First-principles data

crystal	space group	case	functional	remark	result
ordered Zr0.5Ti0.5SSe	-	ultrathin sheet, uniaxial strain of +2% in the sheet plane, transverse to the shortest primitive vector	PBE	-	calculated band gap 0.00 eV
Ta3NbO10	Pm	at 10 GPa	PBEsol	-	volume 13.2 Å³ per atom
tetragonal SrBaHfSnO6	P4/mmm, #123	-	r²SCAN	doubtful	hole mass (harmonic mean over directions) 1.615 m_e
cubic Ca2TaTiO6	Fm-3m, #225	-	MACE-MPA-0 (machine-learned potential)	-	lowest optical phonon at the zone centre (negative if imaginary) -198.3 cm⁻¹